Simulation summary

F-terminated Si0.5Ge0.5(100)-(2×1) surface with one F per dimer atom, etch step (*Si)2(*SiF)GeF + H(g) → (*Si)(*SiF)GeHF + *Si• (H• breaking the Ge-Si back bond, from the Ge side), Ge site, starting bonds (Å): F 1.74, Si 2.40, Si 2.41, Si 2.46, cell 1.22 nm² by r2SCAN+rVV10 (remark: one random arrangement of the alloy; other bonds change too) -> change in zero-point energy from the separated reactants to the product 0.19 eV